Formula & System & Functional & Remark & Result \\
\hline
slab model of the orthorhombic Pbcn Hf$_{0.5}$Zr$_{0.5}$O$_2$ (101) surface (free-standing, 8 cation layers) & indices in the a, b, c = 4.9, 5.7, 5.2 Å setting, Hf/Zr alternating plane by plane, after adsorption of 2 H$_2$O per side per 41 Å² cell & one-shot HSE06 on r2SCAN+rVV10 orbitals and geometries & this method missed its lab check; it may have no barrier to the lower form; sensitive to the arrangement of H; only metastable; the k-mesh can miss a band edge & bulk-referenced IP of the surface with the higher vacuum energy 7.78 eV; ionisation energy from the bulk band edge (face with the lower vacuum level) 7.66 eV \\
wurtzite AlN (0001) slab model (space group P63mc, 7 cation layers, no substrate) & 2×2 supercell, 3 × (OH⁻ on the +P face, H⁺ on the −P face), 1 Sc_Al per 33 Å² cell in the outermost −P cation layer & r2SCAN+rVV10 & not checked against measurements; sensitive to the arrangement of H; the k-mesh can miss a band edge & ionization energy at the positive polar face 5.37 eV; ionisation energy at the polarisation's negative face 3.60 eV; P+ surface electron affinity 2.55 eV; electron affinity of the negative polar surface 0.78 eV; calculated E$_{gap}$ (counting any surface states) 2.82 eV \\
unsupported 6-cation-layer slab model of the (100) surface of cubic fluorite CeO$_2$ (Fm-3m) & after in-plane lattice relaxation, areas referred to the as-cut slab, bare surfaces & one-shot HSE06 on r2SCAN+rVV10 orbitals and geometries & not checked against measurements; the k-mesh can miss a band edge & ionization energy averaged over both surfaces 8.05 eV \\
substrate-free TiO$_2$ film (tetragonal rutile, P42/mnm) with (110) orientation and 6 layers of cations & 2×1 cell with bare faces: 1 Sr substituted for Ti, 1 V_O, 38 Å² cell, dopant layer = 2nd cation layer from the surface & one-shot HSE06 on r2SCAN+rVV10 orbitals and geometries & not checked against measurements; the k-mesh can miss a band edge & dopant-side surface ionization potential 8.70 eV; VBM depth below the far-side vacuum level 8.36 eV \\
a free-standing (10-10) film of 6 cation layers cut from wurtzite (P63mc) ZnO & 2×1 cell, bare, doped with 1 Mg for Zn per 34 Å² cell, dopants in the outermost cation layer & one-shot HSE06 on r2SCAN+rVV10 orbitals and geometries & not checked against measurements; the k-mesh can miss a band edge & dopant-side surface ionization potential 6.99 eV; VBM depth below the far-side vacuum level 7.01 eV; electron affinity E$_{ea}$ of the film face nearer the dopant atoms 4.50 eV; electron affinity of the far surface 4.51 eV; calculated E$_{gap}$ (counting any surface states) 2.50 eV \\
substrate-free TiO$_2$ film (tetragonal rutile, P42/mnm) with (110) orientation and 6 layers of cations & 2×1, bare, 1 Si for Ti per cell (38 Å²), dopants in the cation layer just beneath the outermost one & one-shot HSE06 on r2SCAN+rVV10 orbitals and geometries & not checked against measurements; the k-mesh can miss a band edge & dopant-side surface ionization potential 8.31 eV; VBM depth below the far-side vacuum level 8.21 eV \\
isolated (01$\bar{1}$1)-oriented La$_2$O$_3$ film with 6 cation layers, taken from the hexagonal P-3m1 structure & N-substituted ending, 1 replacements of 3 O by 2 N per face per 55 Å² cell, 2×1, hkl relative to a 3.9 Å × 3.9 Å × 6.1 Å cell & r2SCAN+rVV10 & the same calculation in HSE06 missed its lab check; the k-mesh can miss a band edge & ionisation energy I from bulk E$_v$ (mean of top and bottom faces) 4.47 eV \\
free-standing ZrO$_2$ slab (parent phase: polar orthorhombic Pca21, orientation: (001), cation layers: 6) & Ps ∥ c, 1×2, 2 OH⁻ added on the face the polarization points toward and 2 H⁺ on the opposite face, 1 Nb for Zr with 1 N for O per 53 Å² cell, dopants in the first cation layer at the face the polarization points away from & one-shot HSE06 on r2SCAN+rVV10 orbitals and geometries & not checked against measurements; sensitive to the arrangement of H; the k-mesh can miss a band edge & ionization energy at the positive polar face 7.57 eV; ionisation energy at the polarisation's negative face 7.73 eV; P+ surface electron affinity 2.37 eV; electron affinity of the negative polar surface 2.53 eV; calculated E$_{gap}$ (counting any surface states) 5.20 eV \\
free-standing (001) slab of monoclinic (P21/c) ZrO$_2$ with 6 cation layers & 2×1 cell, bare, 2 Al on Zr sites and 1 O vacancy per 54 Å² cell, dopants in the outermost cation layer & r2SCAN+rVV10 & not checked against measurements; the k-mesh can miss a band edge & dopant-side surface ionization potential 7.78 eV; VBM depth below the far-side vacuum level 7.75 eV; electron affinity E$_{ea}$ of the film face nearer the dopant atoms 3.82 eV; electron affinity of the far surface 3.80 eV; calculated E$_{gap}$ (counting any surface states) 3.96 eV \\
free-standing (001) slab of monoclinic (P21/c) HfO$_2$ with 6 cation layers & 2×1 lateral cell (53 Å²), no adsorbates, 1 substitutional Ce at Hf sites, dopants in cation layer 1 from the surface & one-shot HSE06 on r2SCAN+rVV10 orbitals and geometries & not checked against measurements; the k-mesh can miss a band edge & dopant-side surface ionization potential 7.45 eV; VBM depth below the far-side vacuum level 8.17 eV; electron affinity E$_{ea}$ of the film face nearer the dopant atoms 3.27 eV; electron affinity of the far surface 3.99 eV; calculated E$_{gap}$ (counting any surface states) 4.17 eV \\
6-cation-layer free-standing (100) slab of α-PbO$_2$-structured TiO$_2$ (Pbcn) & Miller indices referred to a 4.5 × 5.5 × 4.9 Å cell, 3 H$_2$O adsorbed per 27 Å² surface cell on each side & r2SCAN+rVV10 & the same calculation in HSE06 missed its lab check; some molecules are loosely bound and turn easily; sensitive to the arrangement of H; the k-mesh can miss a band edge & ionisation energy I from bulk E$_v$ (mean of top and bottom faces) 7.33 eV \\
a free-standing (111) film of 6 cation layers cut from polar orthorhombic (Pca21) HfO2 & polar axis c, 1×2 cell, with 2 × (OH⁻ added on the positive face and H⁺ added on the negative face), doped with 2 Al for Hf and 1 O vacancy per 90 Å² cell, dopants in the middle layers & one-shot HSE06 on r2SCAN+rVV10 orbitals and geometries & not checked against measurements; sensitive to the arrangement of H; the k-mesh can miss a band edge & ionization energy at the positive polar face 7.22 eV; ionisation energy at the polarisation's negative face 6.77 eV; P+ surface electron affinity 1.62 eV; electron affinity of the negative polar surface 1.17 eV; calculated E$_{gap}$ (counting any surface states) 5.60 eV \\